InGa$_2$Te$_4$(101) surface (space group #121), d$_{slab}$ = 10.9 Å
functional: DFT (r2SCAN)
calculated lowest direct band-gap energy E$_{dir}$: 0.292 eV

LuInTeSe (space group Cm)
functional: PET-OMAD-S (machine-learned potential)
remark: doubtful: the cell and its end members may not have kept one structure
ΔE$_{mix}$ vs. R3m LuInSe$_2$ and R3m LuInTe$_2$: 10.32 meV atom⁻¹

Fe$_2$CoPtB$_2$ (space group #42), point defect Co$_{\mathrm{Pt}}^{0}$, 36-atom host supercell, chemical potentials taken from the elemental phases
functional: DFT (PBEsol)
formation energy E$_f$: -0.71 eV

LaPtGa$_2$ (space group #63)
functional: DFT (PBEsol)
V/N: 20.8 Å3/atom

Cs2Cd2SnTe4 (space group C2/m)
functional: DFT (PBEsol)
formation energy per atom: -0.65 eV per atom

ZrS$_2$IBr (space group #2), two-dimensional structure, 1 layer thick
functional: PET-OMAD-S+D3(BJ) (machine-learned potential)
energy of cleavage: 0.42 J/m2

V$_3$Ru$_3$Ga$_2$(11-20) surface (space group #160), d$_{slab}$ = 10.5 Å
functional: DFT (PBEsol)
work function: 4.68 eV

Sc$_7$Co$_2$S$_2$(010) surface (space group #44), d$_{slab}$ = 13.5 Å
functional: DFT (PBEsol)
work function: 3.88 eV

imiterite (Ag$_2$HgS$_2$) (space group #14), (010) face, d$_{slab}$ = 11.8 Å
functional: hybrid DFT (HSE06)
surface energy γ: 0.39 J/m2

Pb$_4$SnSeTe$_4$ (space group #166)
functional: r2SCAN+rVV10
V/N: 32.6 Å3/atom

HfTiCu$_3$ (space group #129), point defect Sc$_{\mathrm{Hf}}$, substituted fraction x = 1/8
functional: DFT (PBEsol)
ΔE$_{sub}$: -0.33 eV

ordered ScHf$_{0.75}$Zr$_{0.25}$N$_2$ (space group #166), point defect v$_{\mathrm{Hf}}^{0}$, 32-atom host supercell, chemical potentials taken from the elemental phases
functional: DFT (r2SCAN)
formation energy E$_f$: 3.89 eV

RaCdSbF (space group #129), point defect Sn$_{\mathrm{Sb}}$, substituted fraction x = 1/8
functional: PET-MAD-S 1.6 (machine-learned potential)
ΔE$_{sub}$: 0.69 eV

Sr$_2$Zr$_3$O$_8$(110) surface (space group #12), d$_{slab}$ = 5.6 Å
functional: hybrid DFT (HSE06)
surface energy γ: 1.01 J/m2

Ti2V2C3 (space group C2/m), (010) surface, 7.5 Å film
functional: hybrid DFT (HSE06)
remark: doubtful: it includes the strain energy of another functional's geometry
surface energy γ: 3.60 J/m2

CuNiAl$_4$Ru$_4$ (space group #83)
functional: MS-PBEl
V/N: 12.9 Å3/atom